Calculated properties

YScAgIn (F-43m), neutral Y-on-In antisite, 32-atom cell by HSE06 hybrid DFT => density of states within about 0.4 eV of the Fermi level 0.626 states/eV per atom
Ga4Pd4Y3 (C2/m), neutral Ga antisite on the Pd site (GaPd) (9-fold site), 33-atom simulation cell, with respect to the elemental phases by GGA-PBEsol => formation energy 0.40 eV
Fe12Co3Ni (Pm-3m) by DFT-LDA => magnetocrystalline anisotropy (positive for an easy axis) 0.000 meV/atom, magnetocrystalline anisotropy per volume (positive for an easy axis) 0.000 MJ/m³, orbital moment of the most magnetic element 0.051 μB, energy of mixing from Fe3Co and Fe3Ni in the Fm-3m structure -0.882 meV/atom, Poisson's ratio (Hill average) 0.298, longitudinal speed of sound in a polycrystal 6.455 km/s
Br3CaTl, Na-on-Ca substitution (NaCa) in a sheet, 1/6 substitution by HSE06 hybrid DFT (remark: doubtful) => ionization energy 6.57 eV